Simulation summary

## VHfSe$_{4}$ [C2/m, No. 12]
r2SCAN+rVV10 results
plasma frequency: 1.88 eV
√⟨v_F²⟩: 3.55 ×10⁵ m/s
product of electrical resistivity ρ and carrier mean free path λ: 52.8 ×10⁻¹⁶ Ω m²
minimum plasma frequency: 1.16 eV
maximum Drude plasma frequency: 2.21 eV
ρ × λ (best axis): 38.9 ×10⁻¹⁶ Ω m²

## Mg5Zn2Sn [I4/mcm]
r2SCAN meta-GGA results
plasma frequency: 5.14 eV
√⟨v_F²⟩: 7.58 ×10⁵ m/s
product of electrical resistivity ρ and carrier mean free path λ: 15.4 ×10⁻¹⁶ Ω m²
minimum plasma frequency: 5.01 eV
maximum Drude plasma frequency: 5.38 eV
ρ × λ (best axis): 14.5 ×10⁻¹⁶ Ω m²

## ZrUK$_{2}$S$_{4}$ [P2/m, No. 10]
r2SCAN meta-GGA results
plasma frequency: 1.83 eV
√⟨v_F²⟩: 2.63 ×10⁵ m/s
product of electrical resistivity ρ and carrier mean free path λ: 41.4 ×10⁻¹⁶ Ω m²
minimum plasma frequency: 1.04 eV
maximum Drude plasma frequency: 2.67 eV
ρ × λ (best axis): 20.0 ×10⁻¹⁶ Ω m²

## In$_{2}$Au$_{8}$Si [Cm, No. 8]
r2SCAN meta-GGA results
plasma frequency: 4.87 eV
√⟨v_F²⟩: 7.95 ×10⁵ m/s
product of electrical resistivity ρ and carrier mean free path λ: 17.8 ×10⁻¹⁶ Ω m²
minimum plasma frequency: 4.54 eV
maximum Drude plasma frequency: 5.26 eV
ρ × λ (best axis): 15.6 ×10⁻¹⁶ Ω m²

## ZnCo$_{4}$Mn [C2/m, No. 12]
r2SCAN meta-GGA results
plasma frequency: 5.57 eV
√⟨v_F²⟩: 4.73 ×10⁵ m/s
product of electrical resistivity ρ and carrier mean free path λ: 10.6 ×10⁻¹⁶ Ω m²
minimum plasma frequency: 5.43 eV
maximum Drude plasma frequency: 5.76 eV
ρ × λ (best axis): 9.93 ×10⁻¹⁶ Ω m²

## TaMnSe$_{4}$ [P2/m, No. 10]
r2SCAN+rVV10 results
plasma frequency: 2.43 eV
√⟨v_F²⟩: 3.93 ×10⁵ m/s
product of electrical resistivity ρ and carrier mean free path λ: 35.5 ×10⁻¹⁶ Ω m²
minimum plasma frequency: 1.17 eV
maximum Drude plasma frequency: 2.96 eV
ρ × λ (best axis): 24.3 ×10⁻¹⁶ Ω m²

## Ni$_{9}$Co$_{7}$ [Pm$\bar{3}$m, No. 221]
r2SCAN meta-GGA results
plasma frequency: 6.84 eV
√⟨v_F²⟩: 4.49 ×10⁵ m/s
product of electrical resistivity ρ and carrier mean free path λ: 6.42 ×10⁻¹⁶ Ω m²
spin polarization of the current: 53 %

## Pd$_{5}$TiMg$_{4}$ [P4/mmm, No. 123]
r2SCAN meta-GGA results
plasma frequency: 4.85 eV
√⟨v_F²⟩: 5.90 ×10⁵ m/s
product of electrical resistivity ρ and carrier mean free path λ: 13.9 ×10⁻¹⁶ Ω m²
minimum plasma frequency: 4.30 eV
maximum Drude plasma frequency: 5.80 eV
ρ × λ (best axis): 11.6 ×10⁻¹⁶ Ω m²

## Ga$_{2}$Pt$_{4}$MgY [R$\bar{3}$m, No. 166]
r2SCAN meta-GGA results
plasma frequency: 5.27 eV
√⟨v_F²⟩: 6.52 ×10⁵ m/s
product of electrical resistivity ρ and carrier mean free path λ: 13.2 ×10⁻¹⁶ Ω m²
minimum plasma frequency: 3.79 eV
maximum Drude plasma frequency: 5.87 eV
ρ × λ (best axis): 10.5 ×10⁻¹⁶ Ω m²

## Ag$_{4}$Pd$_{4}$Mg [I4/mmm, No. 139]
r2SCAN meta-GGA results
plasma frequency: 6.28 eV
√⟨v_F²⟩: 8.83 ×10⁵ m/s
product of electrical resistivity ρ and carrier mean free path λ: 11.4 ×10⁻¹⁶ Ω m²
minimum plasma frequency: 5.99 eV
maximum Drude plasma frequency: 6.42 eV
ρ × λ (best axis): 11.2 ×10⁻¹⁶ Ω m²

## Y$_{4}$AsTe$_{2}$S [P2/m, No. 10]
r2SCAN+rVV10 results
plasma frequency: 3.35 eV
√⟨v_F²⟩: 5.58 ×10⁵ m/s
product of electrical resistivity ρ and carrier mean free path λ: 26.0 ×10⁻¹⁶ Ω m²
minimum plasma frequency: 2.40 eV
maximum Drude plasma frequency: 3.82 eV
ρ × λ (best axis): 20.6 ×10⁻¹⁶ Ω m²

## Hf4GeN2 [Cmcm]
r2SCAN meta-GGA results
plasma frequency: 3.12 eV
√⟨v_F²⟩: 3.85 ×10⁵ m/s
product of electrical resistivity ρ and carrier mean free path λ: 21.3 ×10⁻¹⁶ Ω m²
minimum plasma frequency: 2.48 eV
maximum Drude plasma frequency: 3.86 eV
ρ × λ (best axis): 14.7 ×10⁻¹⁶ Ω m²

## Zn$_{15}$Cu$_{2}$La$_{2}$ [R$\bar{3}$m, No. 166]
r2SCAN meta-GGA results
plasma frequency: 3.65 eV
√⟨v_F²⟩: 4.49 ×10⁵ m/s
product of electrical resistivity ρ and carrier mean free path λ: 18.3 ×10⁻¹⁶ Ω m²
minimum plasma frequency: 3.51 eV
maximum Drude plasma frequency: 3.90 eV
ρ × λ (best axis): 16.3 ×10⁻¹⁶ Ω m²

## Ni$_{8}$ZrYB$_{2}$ [P6/mmm, No. 191]
r2SCAN meta-GGA results
plasma frequency: 3.37 eV
√⟨v_F²⟩: 3.09 ×10⁵ m/s
product of electrical resistivity ρ and carrier mean free path λ: 15.2 ×10⁻¹⁶ Ω m²
minimum plasma frequency: 2.60 eV
maximum Drude plasma frequency: 4.53 eV
ρ × λ (best axis): 9.36 ×10⁻¹⁶ Ω m²

## Sc$_{6}$CSe$_{2}$ [P2$_{1}$/c, No. 14]
r2SCAN meta-GGA results
plasma frequency: 1.49 eV
√⟨v_F²⟩: 1.39 ×10⁵ m/s
product of electrical resistivity ρ and carrier mean free path λ: 33.9 ×10⁻¹⁶ Ω m²
minimum plasma frequency: 1.35 eV
maximum Drude plasma frequency: 1.60 eV
ρ × λ (best axis): 29.0 ×10⁻¹⁶ Ω m²

## SnRh$_{2}$S$_{3}$ [P$\bar{3}$m1, No. 164]
r2SCAN meta-GGA results
plasma frequency: 1.65 eV
√⟨v_F²⟩: 3.67 ×10⁵ m/s
product of electrical resistivity ρ and carrier mean free path λ: 69.7 ×10⁻¹⁶ Ω m²
minimum plasma frequency: 1.55 eV
maximum Drude plasma frequency: 1.69 eV
ρ × λ (best axis): 66.3 ×10⁻¹⁶ Ω m²

## MgPt2 [C2/m]
r2SCAN meta-GGA results
plasma frequency: 4.75 eV
√⟨v_F²⟩: 5.08 ×10⁵ m/s
product of electrical resistivity ρ and carrier mean free path λ: 12.3 ×10⁻¹⁶ Ω m²
minimum plasma frequency: 3.87 eV
maximum Drude plasma frequency: 5.26 eV
ρ × λ (best axis): 10.5 ×10⁻¹⁶ Ω m²

## RhRuTe4 [P21/c]
r2SCAN meta-GGA results
plasma frequency: 2.59 eV
√⟨v_F²⟩: 3.07 ×10⁵ m/s
product of electrical resistivity ρ and carrier mean free path λ: 24.3 ×10⁻¹⁶ Ω m²
minimum plasma frequency: 2.26 eV
maximum Drude plasma frequency: 2.75 eV
ρ × λ (best axis): 22.1 ×10⁻¹⁶ Ω m²

## NiFe [Pnma, No. 62]
r2SCAN meta-GGA results
plasma frequency: 5.77 eV
√⟨v_F²⟩: 4.29 ×10⁵ m/s
product of electrical resistivity ρ and carrier mean free path λ: 10.7 ×10⁻¹⁶ Ω m²
minimum plasma frequency: 5.54 eV
maximum Drude plasma frequency: 5.92 eV
ρ × λ (best axis): 9.44 ×10⁻¹⁶ Ω m²

## AlGa$_{2}$Au$_{4}$La [R$\bar{3}$m, No. 166]
r2SCAN meta-GGA results
plasma frequency: 4.97 eV
√⟨v_F²⟩: 7.40 ×10⁵ m/s
product of electrical resistivity ρ and carrier mean free path λ: 15.9 ×10⁻¹⁶ Ω m²
minimum plasma frequency: 3.61 eV
maximum Drude plasma frequency: 5.53 eV
ρ × λ (best axis): 13.6 ×10⁻¹⁶ Ω m²

## YGaI [P-3m1]
r2SCAN+rVV10 results
plasma frequency: 1.26 eV
√⟨v_F²⟩: 2.82 ×10⁵ m/s
product of electrical resistivity ρ and carrier mean free path λ: 91.9 ×10⁻¹⁶ Ω m²
minimum plasma frequency: 0.71 eV
maximum Drude plasma frequency: 1.46 eV
ρ × λ (best axis): 70.6 ×10⁻¹⁶ Ω m²

## Fe$_{8}$Cr$_{4}$Y [I4/mmm, No. 139]
r2SCAN meta-GGA results
plasma frequency: 2.41 eV
√⟨v_F²⟩: 1.95 ×10⁵ m/s
product of electrical resistivity ρ and carrier mean free path λ: 18.4 ×10⁻¹⁶ Ω m²
minimum plasma frequency: 2.27 eV
maximum Drude plasma frequency: 2.65 eV
ρ × λ (best axis): 16.2 ×10⁻¹⁶ Ω m²

## AlCo$_{2}$Sc [P4/mmm, No. 123]
r2SCAN meta-GGA results
plasma frequency: 3.52 eV
√⟨v_F²⟩: 3.73 ×10⁵ m/s
product of electrical resistivity ρ and carrier mean free path λ: 16.9 ×10⁻¹⁶ Ω m²
minimum plasma frequency: 3.27 eV
maximum Drude plasma frequency: 3.63 eV
ρ × λ (best axis): 15.3 ×10⁻¹⁶ Ω m²

## Zn$_{2}$PtBaGe [I4mm, No. 107]
r2SCAN meta-GGA results
plasma frequency: 4.39 eV
√⟨v_F²⟩: 6.45 ×10⁵ m/s
product of electrical resistivity ρ and carrier mean free path λ: 18.6 ×10⁻¹⁶ Ω m²
minimum plasma frequency: 4.04 eV
maximum Drude plasma frequency: 5.03 eV
ρ × λ (best axis): 18.6 ×10⁻¹⁶ Ω m²

## Al$_{2}$Zn$_{2}$Ca [P4/nmm, No. 129]
r2SCAN meta-GGA results
plasma frequency: 6.08 eV
√⟨v_F²⟩: 8.96 ×10⁵ m/s
product of electrical resistivity ρ and carrier mean free path λ: 12.3 ×10⁻¹⁶ Ω m²
minimum plasma frequency: 5.89 eV
maximum Drude plasma frequency: 6.18 eV
ρ × λ (best axis): 11.7 ×10⁻¹⁶ Ω m²

## Zn$_{3}$SrRb$_{2}$F$_{12}$ [R$\bar{3}$m, No. 166]
r2SCAN meta-GGA results
plasma frequency: 1.22 eV
√⟨v_F²⟩: 1.94 ×10⁵ m/s
product of electrical resistivity ρ and carrier mean free path λ: 66.3 ×10⁻¹⁶ Ω m²
minimum plasma frequency: 0.24 eV
maximum Drude plasma frequency: 1.49 eV
ρ × λ (best axis): 44.9 ×10⁻¹⁶ Ω m²

## Pd$_{4}$La$_{3}$Ca$_{3}$ [Amm2, No. 38]
r2SCAN meta-GGA results
plasma frequency: 2.13 eV
√⟨v_F²⟩: 2.42 ×10⁵ m/s
product of electrical resistivity ρ and carrier mean free path λ: 29.2 ×10⁻¹⁶ Ω m²
minimum plasma frequency: 1.90 eV
maximum Drude plasma frequency: 2.38 eV
ρ × λ (best axis): 24.4 ×10⁻¹⁶ Ω m²

## RhRuV$_{2}$ [Amm2, No. 38]
r2SCAN meta-GGA results
plasma frequency: 3.41 eV
√⟨v_F²⟩: 3.17 ×10⁵ m/s
product of electrical resistivity ρ and carrier mean free path λ: 14.2 ×10⁻¹⁶ Ω m²
minimum plasma frequency: 2.87 eV
maximum Drude plasma frequency: 4.14 eV
ρ × λ (best axis): 9.62 ×10⁻¹⁶ Ω m²

## CoFeZrP$_{2}$ [I$\bar{4}$m2, No. 119]
r2SCAN meta-GGA results
plasma frequency: 3.08 eV
√⟨v_F²⟩: 3.12 ×10⁵ m/s
product of electrical resistivity ρ and carrier mean free path λ: 17.2 ×10⁻¹⁶ Ω m²
minimum plasma frequency: 3.03 eV
maximum Drude plasma frequency: 3.18 eV
ρ × λ (best axis): 17.2 ×10⁻¹⁶ Ω m²

## Ru$_{2}$MgSrGe$_{2}$ [P4mm, No. 99]
r2SCAN meta-GGA results
plasma frequency: 2.12 eV
√⟨v_F²⟩: 3.08 ×10⁵ m/s
product of electrical resistivity ρ and carrier mean free path λ: 39.8 ×10⁻¹⁶ Ω m²
minimum plasma frequency: 0.90 eV
maximum Drude plasma frequency: 2.51 eV
ρ × λ (best axis): 30.2 ×10⁻¹⁶ Ω m²

## Ta$_{5}$Sr$_{2}$O$_{9}$ [P4/mmm, No. 123]
r2SCAN meta-GGA results
plasma frequency: 3.18 eV
√⟨v_F²⟩: 6.19 ×10⁵ m/s
product of electrical resistivity ρ and carrier mean free path λ: 30.7 ×10⁻¹⁶ Ω m²
minimum plasma frequency: 1.12 eV
maximum Drude plasma frequency: 3.81 eV
ρ × λ (best axis): 21.5 ×10⁻¹⁶ Ω m²

## Zn$_{4}$SrBa [Imm2, No. 44]
r2SCAN meta-GGA results
plasma frequency: 3.23 eV
√⟨v_F²⟩: 4.38 ×10⁵ m/s
product of electrical resistivity ρ and carrier mean free path λ: 25.2 ×10⁻¹⁶ Ω m²
minimum plasma frequency: 2.99 eV
maximum Drude plasma frequency: 3.62 eV
ρ × λ (best axis): 21.2 ×10⁻¹⁶ Ω m²